{"formula": "U2BN", "sg": "P-3m1", "xc": "r2SCAN", "formation energy [eV per atom]": -0.82}